Calculated properties

- FeP<sub>2</sub> in I4/mcm, #140: HISS volume 11.1 Å³/atom
- TiSiC<sub>2</sub> in P3m1, #156, under uniaxial strain of -2% in the [0001] direction: HSE06 theoretical band gap 1.75 eV
- ScSbFe<sub>2</sub>O<sub>6</sub> in R3, #146: r2SCAN (remark: not the ground state) lowest optical phonon at the zone centre (negative if imaginary) -809.9 cm⁻¹
- SrAg<sub>2</sub>GeP in I4mm, #107: HSE06 (remark: doubtful: it includes the strain energy of another functional's geometry) energy of formation -0.44 eV/atom
- MgGeAs<sub>2</sub> in I-42d, #122: HSE06 volume 24.6 Å³/atom
- K<sub>4</sub>H<sub>2</sub>O<sub>2</sub>BrCl in Pm, #6: PBEsol mean electron mass 0.43 m_e
- PtSO4 in I-4: PBEsol energy of formation -0.87 eV/atom
- InAl<sub>4</sub>AsSb<sub>4</sub> in R3m, #160, under uniaxial strain of -1.5% in the [11-20] direction: HSE03 theoretical band gap 0.31 eV
- Ta<sub>2</sub>WMo in Fm-3m, #225: HSE06 lowest optical phonon at the zone centre (negative if imaginary) 172.7 cm⁻¹
- TiOsAl<sub>2</sub> in F-43m, #216: r2SCAN volume 14.3 Å³/atom
- CaCo<sub>2</sub>O<sub>6</sub> in P-31m, #162: HSE12s largest spin moment on one atom 0.556 μB
- Mg2AuIn in P4/mmm: r2SCAN+rVV10 energy of formation -0.34 eV/atom
- MgScIrRh in F-43m, #216: PBEsol energy of formation -0.70 eV/atom
- YInH<sub>6</sub> in R-3m, #166: PET-MAD-S 1.6 (machine-learned potential) elastic constant C44 17.43 GPa, Poisson's ratio (Hill average) 0.267, longitudinal speed of sound in a polycrystal 4.620 km/s, transverse speed of sound in a polycrystal 2.605 km/s, elastic Debye temperature 407.6 K
- LaMoN<sub>3</sub> in Cmcm, #63: PBEsol energy of formation -0.94 eV/atom
- LiAlTe<sub>2</sub> in I-42d, #122: AM05 energy of formation -0.65 eV/atom
- TiTa2Mo5 in I4/mmm: HSE06 (remark: doubtful: the average over energy may be far from the value at the Fermi level itself, and can even change the other way) density of states within about 0.2 eV of the Fermi level 0.714 states/eV per atom
- Zr2Pt2GeSi in R3m: SevenNet-0 (machine-learned potential) elastic constant C44 20.20 GPa, Poisson's ratio (Hill average) 0.433, longitudinal speed of sound in a polycrystal 4.247 km/s, transverse speed of sound in a polycrystal 1.463 km/s, elastic Debye temperature 183.5 K
- Fr<sub>2</sub>Mn<sub>2</sub>BrCl<sub>5</sub> in Amm2, #38, under uniaxial strain of +2.4% in the [100] direction: PBEsol (remark: not the ground state) volume 29.7 Å³/atom
- Na<sub>2</sub>ScO<sub>6</sub>Br in R-3, #148: rVV10 theoretical smallest direct gap 0.863 eV
- PtPdAgZn in Pmmm: PET-OMAD-S (machine-learned potential) volume 14.8 Å³/atom
- CaZnSi in C2/m, on the lattice of CaZnAl: r2SCAN electron-phonon coupling constant λ 0.399, electrons' mean free path at 300 K 7.056 nm
- Lu<sub>2</sub>C<sub>3</sub>N<sub>6</sub> in C2/m, #12: PBEsol (remark: doubtful) hole mass (harmonic mean over directions) 1.326 m_e
- Au<sub>2</sub>AgCu in P4/mmm, #123: AM05 density of states within about 0.2 eV of the Fermi level 0.287 states/eV per atom, mean Fermi velocity 10.63 10⁵ m/s
- Ti<sub>6</sub>Al<sub>3</sub>C<sub>2</sub>N in Cm, #8: r2SCAN shortest distance from C to its first shell of neighbours 2.091 Å, longest distance from C to its first shell of neighbours 2.103 Å
- LaHf2Zn3In6 in C2/m: PET-MAD-S 1.6 (machine-learned potential) volume 21.3 Å³/atom
- WC-type MoC, +2% equibiaxial strain in (0001), other strain components zero: HSE03 density of states within about 0.2 eV of the Fermi level 0.180 states/eV per atom, mean Fermi velocity 5.956 10⁵ m/s, energy relative to the unstrained cell 22.63 meV/atom, mean in-plane stress, positive in tension 16.94 GPa
- PbSn<sub>2</sub>ZnS<sub>4</sub> in Cm, #8: r2SCAN volume 25.7 Å³/atom
- Al2TaAsO8 in Cmmm: SevenNet-l3i5 (machine-learned potential) shear modulus (Hill average) 119.2 GPa, Young's modulus (Hill average) 297.9 GPa, Poisson's ratio (Hill average) 0.250, longitudinal speed of sound in a polycrystal 7.669 km/s, transverse speed of sound in a polycrystal 4.429 km/s, elastic Debye temperature 680.2 K
- OsSi2 in P4/mmm: r2SCAN (remark: doubtful) mean Fermi velocity 4.631 10⁵ m/s
- NiAs-type NbS in P63/mmc: rSCAN density of states within about 0.2 eV of the Fermi level 0.660 states/eV per atom, mean Fermi velocity 5.502 10⁵ m/s
- La2LuAlO6 in P21/c, on the lattice of La2LuScO6: r2SCAN static permittivity 38.2